- (11-1)-oriented C2NbTi2 surface in No. 15: DFT (r2SCAN) WF 3.44 eV
- RbBaBi in P-62m: DFT (r2SCAN) calculated min. direct gap 0.50 eV